DFT results

## scandium thallium boride ScTlB [R-3m, no. 166]
r²SCAN results
rigidity modulus: 57 GPa
Young's modulus of elasticity: 142 GPa

## molybdenum rhenium silicide Mo2ReSi6 [I4/mmm, no. 139]
r²SCAN results
rigidity modulus: 174 GPa
Young's modulus of elasticity: 417 GPa

## Ba6La3Cu6Ta3O25 [Cmmm, no. 65]
r2SCAN+U results
rigidity modulus: 81 GPa
Young's modulus of elasticity: 206 GPa

## hafnium niobium silicide Hf2Nb3Si4 [Pnma, no. 62]
r²SCAN results
rigidity modulus: 112 GPa
Young's modulus of elasticity: 280 GPa

## LiAgSiS3 [Cc]
r2SCAN+rVV10 results
rigidity modulus: 16 GPa
Young's modulus of elasticity: 45 GPa

## Cu3AuP4N8 [P-4, no. 81]
r²SCAN results
rigidity modulus: 89 GPa
Young's modulus of elasticity: 233 GPa

## Rb4SeS5 [Pmc21]
r2SCAN+rVV10 results
rigidity modulus: 11 GPa
Young's modulus of elasticity: 27 GPa

## scandium hafnium molybdenum nitride Sc2Hf3MoN6 [C2/m, no. 12]
r²SCAN results
rigidity modulus: 173 GPa
Young's modulus of elasticity: 424 GPa

## Ca7Pb2Ge7F48 [R3, no. 146]
r²SCAN results
rigidity modulus: 16 GPa
Young's modulus of elasticity: 34 GPa

## silver scandium vanadium oxide Ag3Sc2V3O12 [Ia-3d, no. 230]
r²SCAN results
rigidity modulus: 30 GPa
Young's modulus of elasticity: 81 GPa

## gallium aluminum nitride Ga2AlN3 [I-4m2, no. 119]
r2SCAN+rVV10 results
rigidity modulus: 118 GPa
Young's modulus of elasticity: 297 GPa

## Ta10As3Se2 [Cmme, no. 67]
r²SCAN results
rigidity modulus: 63 GPa
Young's modulus of elasticity: 147 GPa

## Os3IrAlSi3 [R-3m]
r²SCAN results
rigidity modulus: 133 GPa
Young's modulus of elasticity: 348 GPa

## titanium tungsten oxide Ti2WO7 [P21/m, no. 11]
r2SCAN+rVV10 results
rigidity modulus: 59 GPa
Young's modulus of elasticity: 151 GPa

## MgZnGa2Al2Te2Se6 [P2, no. 3]
r2SCAN+rVV10 results
rigidity modulus: 23 GPa
Young's modulus of elasticity: 59 GPa

## ZrRu4Ga3 intermetallic [R-3m, no. 166]
r²SCAN results
rigidity modulus: 92 GPa
Young's modulus of elasticity: 241 GPa